DD-PBE0 on HSE06 geometries run on wurtzite GaN in P63mc, Mn on Ga's site next to P on N's site, charge 0, spin 2, about C3v symmetry, nucleus: Ga with 3 N at 1.93 to 1.94 Å and 1 P at 2.24 Å, 3.74 Å from the atom with the most spin, mean of 3 alike finished: nuclear quadrupole coupling constant (NQCC) of gallium-69 = -6.47 MHz, Voronoi spin population of the atom = 0.008 electrons
DD-PBE0 on HSE06 geometries run on bixbyite indium sesquioxide, Ga dopant on an In site paired with a N dopant on an O site, charge 0, spin 1/2, on the In site with 6 O at a mean 2.19 Å, about C1 symmetry, nucleus: Ga with 4 O at 1.97 to 2.25 Å and 1 N at 2.00 Å, part of the defect, 2.0 Å from the atom with the most spin finished: nuclear quadrupole coupling constant (NQCC) of gallium-69 = -18.8 MHz, Voronoi spin population of the atom = -0.009 electrons
r2SCAN on HSE06 geometries run on β-gallia in C2/m, N dopant on an O site paired with a Li interstitial defect, charge +1, spin 1/2, on the O site with 3 Ga at a mean 1.87 Å, about C1 symmetry, nucleus: Ga with 3 O at 1.84 to 1.87 Å and 1 N at 1.89 Å, 1.89 Å from the atom with the most spin finished: nuclear quadrupole coupling constant (NQCC) of gallium-69 = 15.1 MHz, Voronoi spin population of the atom = -0.003 electrons